Calculated properties

With DFT-PBEsol, we obtain for the intermetallic Ru2AgCu3 (010) surface in Amm2, no. 38 (6.3 Å slab) a density of states within about 0.2 eV of the Fermi energy of 1.163 states/eV per atom.

With DFT-HSE06, we obtain for the In3GaNAs3 (010) surface in Cm, no. 8 (10.1 Å slab) a calculated minimum direct band gap of 0.980 eV.

With MS1, we obtain for the intermetallic V6Mo2Mn (001) surface in C2/m, no. 12 (18.9 Å slab) a density of states within about 0.2 eV of the Fermi energy of 1.026 states/eV per atom.

With PBEsol+DMFT, we obtain for triiron aluminide in Immm, no. 71 a long-time d-shell moment in the paramagnet (maximum over sites) of 2.200 μB and a max. d-shell μ_inst of 2.531 μB.

Calculations on neutral antisite Al on the Hf sublattice (Al_Hf) in intermetallic Hf2Cr3Al in R-3m, no. 166 (24 atoms per supercell) with DFT-r2SCAN yield a density of states within about 0.4 eV of the Fermi energy of 0.979 states/eV per atom.

Calculations on Fe substituting for Cu (Fe_Cu) (site 2 of 4) in intermetallic Pt2Cu3 in P4/mmm, no. 123 (dopant: Fe, 16.7%) with DFT-r2SCAN yield a density of states within about 0.4 eV of the Fermi energy of 0.514 states/eV per atom, a spin polarization ratio near the Fermi energy of -17.03 %, a total spin moment per cell of 3.934 μB and a maximum site-projected spin moment of 3.369 μB.

Calculations on the intermetallic W2Cr (101) surface in I4/mmm, no. 139 (11.6 Å slab) with DFT (LDA) (remark: doubtful: it includes the strain energy of another functional's geometry) yield a surface energy per unit area of 4.1 J/m2.

With PET-OMat-S (machine-learned potential), we obtain for intermetallic Ti8Fe3CoIn4 in P1, no. 1 a Voigt–Reuss–Hill shear modulus of 34.26 GPa, an E_VRH of 92.06 GPa, an ω_max(Γ) of the simulation cell of 290.7 cm⁻¹, a mixing energy relative to Ti2CoIn and Ti2FeIn in the C2/m structure of 2.551 meV atom⁻¹, a Poisson's ratio (Voigt–Reuss–Hill average) of 0.344 and a polycrystalline longitudinal sound velocity of 4.674 km/s.